First-principles data

Compound	Symmetry	System	Method	Result
tetragonal CaPtN	P4/mmm, tetragonal	wavelength: 633, thickness: 10	PBEsol	reflectance contrast between polarisations at 633 nm 57 points
monoclinic PmNbO4	C2/c, monoclinic	-	r2SCAN	ΔHf -3.4 eV per atom
orthorhombic ScSbO4	Cmmm, orthorhombic	-	r2SCAN	calculated smallest valence-to-conduction band separation at the same k-point 2.38 eV
famatinite-type Cu3SbSe4	-	element: Cu	r²SCAN, initial state alone	mean initial-state Cu 2p3/2 core-level binding energy 931.84 eV; site-to-site spread (max − min) of Cu 2p3/2 binding energies in the initial-state approximation 0.00 eV